Simulation summary

Formula; Symmetry; System; measured; Theory; Result
BiS2(1 3 0) surface; #36; -; -; r2SCAN+rVV10; surface energy 0.49 J/m2
β-Sr2SiO4; P21/c; -; -; r2SCAN+rVV10; "shear modulus 52 GPa; Young's modulus 131 GPa"
In2Ti4V2N5; #164; -; -; r²SCAN; "density 6.51 g/cm³; energy above competing phases 36 meV/atom; cohesive energy 5.78 eV/atom; states at Fermi level 0.29 per eV per atom"
CaY7Ag2GeSi6As3; #8; -; -; r²SCAN; "density 5.01 g/cm³; energy above competing phases 53 meV/atom; cohesive energy 4.83 eV/atom; states at Fermi level 0.29 per eV per atom"
Zn2In3Sn2N7; #143; -; -; r2SCAN+rVV10; "density 6.72 g/cm³; energy above competing phases 60 meV/atom; cohesive energy 3.79 eV/atom"
NaSiBO4; #29; -; -; r²SCAN; "density 2.81 g/cm³; energy above competing phases 63 meV/atom; cohesive energy 5.99 eV/atom"
GaAl12; #148; -; -; r²SCAN; energy of formation 0.01 eV/atom
tetragonal ZnP2; -; -; formation enthalpy -101.7 kJ/mol (tetragonal, 298 K); r²SCAN; energy of formation -0.33 eV/atom
KTa8C8; #139; -; -; r²SCAN; energy of formation -0.55 eV/atom
Rb4Mo14N21(0001) surface; #174; -; -; r²SCAN; surface energy 0.58 J/m2
Cd3Te2Br2(0 0 1) surface; #115; -; -; r2SCAN+rVV10; surface energy 0.13 J/m2
Zn8Ga3CrO8N4; #1; -; -; r²SCAN; energy of formation -1.26 eV/atom
Zn24Cr7UN32; Cm; -; -; r²SCAN; energy of formation -0.28 eV/atom
NaLi3TiTeSe3; P21; -; -; r2SCAN+rVV10; volume 24.0 Å³/atom
K4SnF3; #217; -; -; r²SCAN; volume 23.9 Å³/atom
orthorhombic Gd2TiO5; -; -; -; HSE06; volume 13.9 Å³/atom
LaVC2(1 0 1) surface; #62; -; -; r²SCAN; work function 2.14 eV
VGaAl2; #139; -; -; r2SCAN+rVV10; volume 14.3 Å³/atom
ScZr2C2N; P-3m1; -; -; r²SCAN; energy of formation -1.25 eV/atom
Fe4Co3Pt; #166; -; -; r²SCAN; net moment 2.31 μB/atom
Zr2GaSi3; Amm2; (013) surface; -; r²SCAN; surface energy 1.70 J/m2
LaBiSc2O6; #26; -; -; HSE06; computed band gap 4.51 eV
CaSi4O9; P321; -; -; HSE06; computed least direct gap 6.65 eV
La6Cu5Sb8; P2221; (110) surface; -; r²SCAN; surface energy 0.94 J/m2